Q: What does HSE06 + Boltzmann transport with a constant relaxation time give for La4As3 (I-43d) (r2SCAN structure) (remark: the same calculation in r2SCAN missed its lab check on Hall coefficients for a constant mean free path; without dispersion, so weakly bound layers or chains may lie too far apart; the mean Hall coefficient's sign depends on the scattering that is assumed)?
A: The ordinary low-field Hall coefficient RH at 295 K (negative for electrons) is 1.96 ×10⁻¹⁰ m³/C.

Q: What does PBEsol + Boltzmann transport with a constant mean free path give for FeSi-type ZrSb (r2SCAN structure) (remark: the same calculation in r2SCAN missed its lab check; the mean Hall coefficient's sign depends on the scattering that is assumed)?
A: The ordinary low-field Hall coefficient RH at 295 K (negative for electrons) is 0.760 ×10⁻¹⁰ m³/C.